## Ni2HfSi2 (No. 139)
r²SCAN results
remark: not checked against measurements
squared Drude plasma energy (along a): 22.8 eV²
squared Drude plasma energy (along c): 44.9 eV²

## B2 GaRu (No. 221)
r2SCAN + SOC results
remark: not checked against measurements
squared Drude plasma energy: 56.3 eV²

## tetragonal Mo5Si3 (I4/mcm)
r²SCAN results
remark: not checked against measurements
squared Drude plasma energy (along a): 12.5 eV²
squared Drude plasma energy (along c): 10.4 eV²

## B2 AgSc
RPBE results
remark: not checked against measurements
squared Drude plasma energy: 22.6 eV²

## CsCl-type PdLu (No. 221)
r2SCAN + SOC results
remark: not checked against measurements
squared Drude plasma energy: 49.6 eV²

## B20 CoSi (P213)
RPBE results
remark: not checked against measurements
squared Drude plasma energy: 0.638 eV²

## Cr3Si-type SnMo3
RPBE results
remark: not checked against measurements
squared Drude plasma energy: 25.7 eV²

## CaAl4 (No. 139)
GGA-PBEsol results
remark: not checked against measurements
squared Drude plasma energy (along a): 28.1 eV²
squared Drude plasma energy (along c): 11.0 eV²

## OsSi (osmium monosilicide) (No. 221)
GGA-PBEsol results
remark: not checked against measurements
squared Drude plasma energy: 38.5 eV²

## Heusler InCu2Lu (No. 225)
GGA-PBEsol results
remark: not checked against measurements
squared Drude plasma energy: 28.1 eV²

## CsCl-type AlPd
RPBE results
remark: not checked against measurements
squared Drude plasma energy: 63.2 eV²

## Heusler InAg2Li
r2SCAN + SOC results
remark: not checked against measurements
squared Drude plasma energy: 68.7 eV²

## InPtLi2 (No. 216)
r²SCAN results
remark: not checked against measurements
squared Drude plasma energy: 51.9 eV²

## body-centered tetragonal indium metal
r²SCAN results
remark: not checked against measurements
squared Drude plasma energy (along a): 112 eV²
squared Drude plasma energy (along c): 117 eV²

## Zn5Ca (No. 191)
r²SCAN results
remark: not checked against measurements
squared Drude plasma energy (along a): 35.8 eV²
squared Drude plasma energy (along c): 47.3 eV²

## Heusler SnCuRh2 (No. 225)
RPBE results
remark: not checked against measurements
squared Drude plasma energy: 22.5 eV²